Computed values

rev-vdW-DF2 predicts that a single C-for-Ta substitution 3.7 Å deep in the N-terminated ε-TaN(101̄1) slab (C relaxes off the site) (remark: metastable, as a structure with a displaced host atom lies over 1 eV lower) has a z(C) − z(top atoms of clean surface) of -2.96 Å, a C offset from the lattice site of 1.38 Å, a shortest d(C–N) of 1.45 Å, a net Bader charge of C of 0.08 e and a maximum displacement of the host atoms of 0.26 Å.
rev-vdW-DF2 predicts that a single C-for-Ir substitution 3.5 Å under the terminating Si plane of IrSi(011) (axes b < a < c, C relaxes off the site) (remark: a whole plane shifted sideways, so it may depend on the slab's size) has a z(C) − z(top atoms of clean surface) of -3.70 Å, a C offset from the lattice site of 0.95 Å, a shortest d(C–Si) of 1.88 Å, a shortest d(C–Ir) of 2.19 Å, a net Bader charge of C of -2.26 e and a maximum displacement of the host atoms of 1.11 Å.
rev-vdW-DF2 predicts that the Al₃Sc(111) slab with one C atom substituted at the Sc site 4.9 Å below its Al/Sc-terminated surface (C relaxes off the site) has a z(C) − z(top atoms of clean surface) of -3.77 Å, a C offset from the lattice site of 2.00 Å, a shortest d(C–Al) of 2.01 Å, a shortest d(C–Sc) of 2.19 Å, a net Bader charge of C of -2.88 e and a maximum displacement of the host atoms of 0.11 Å.
rev-vdW-DF2 predicts that subsurface interstitial C under the Si-terminated NbSi2(10-12) surface (1.0 C atoms/nm², most stable site up to 2.15 Å deep) (remark: a host atom moved far off its site) has a z(C) − z(top atoms of clean surface) of -1.23 Å, a shortest d(C–Si) of 1.86 Å and a net Bader charge of C of -2.24 e.